crystal  space group  system  theory  remark  result
cubic strontium titanium oxide  Pm-3m  Zn incorporated on the Sr sublattice, chemical potentials referenced to the elemental phases  hybrid DFT (HSE06)  not checked against measurements  ΔH_f (E_F = E_VBM + E_g/2) 5.03 eV; energetically most favorable charge state, Fermi level halfway between VBM and CBM 0.00 e; defect formation energy of the +2 charge state for E_F at the valence band edge 3.38 eV; defect formation energy of the 0 charge state for E_F at the valence band edge 5.03 eV
Al7BN8  Cm  Na on B's site, an ordered alloy, with the pure elements as reservoirs  hybrid DFT (HSE06)  not checked against measurements  ΔH_f (E_F = E_VBM + E_g/2) 1.59 eV; energetically most favorable charge state, Fermi level halfway between VBM and CBM -2 e; defect formation energy of the +1 charge state for E_F at the valence band edge 3.98 eV; defect formation energy of the 0 charge state for E_F at the valence band edge 4.52 eV; defect formation energy of the -1 charge state for E_F at the valence band edge 5.36 eV; defect formation energy of the -2 charge state for E_F at the valence band edge 6.64 eV